formula	space group	system	method	remark	result
4H-SiC	P6$_3$mc	$\mathrm{Sc_{Si}}$-$\mathrm{Be_{Si}}$, 4H polytype, charge 0, spin 1/2, on the quasi-cubic site of Si and the quasi-cubic site of Si, about C1 symmetry, nucleus: C with 4 Si at 1.87 to 1.89 Å, 3.62 Å from the atom with the most spin	r2SCAN on HSE06 geometries	in a test radical the isotropic part was over 25% off the all-electron value	isotropic ¹³C hyperfine coupling constant 11.3 MHz; anisotropic ¹³C HFC A$_{aniso}$ (A∥ = A$_{iso}$ + 2A_aniso) 3.06 MHz
C	Fd$\bar{3}$m	$\mathrm{Al_{C}}$-$\mathrm{Al_{C}}$, charge +1, spin 1/2, about Cs symmetry, nucleus: C with 4 C at 1.53 to 1.56 Å, 2.4 Å from the atom with the most spin	HSE06	-	isotropic ¹³C hyperfine coupling constant 15.7 MHz; anisotropic ¹³C HFC A$_{aniso}$ (A∥ = A$_{iso}$ + 2A_aniso) 4.65 MHz; N↑ − N↓ in the atom's Voronoi cell 0.033 electrons; spin-up minus spin-down s occupation in the atom's PAW sphere 0.003 electrons; site-projected net spin of p character (PAW sphere) 0.024 electrons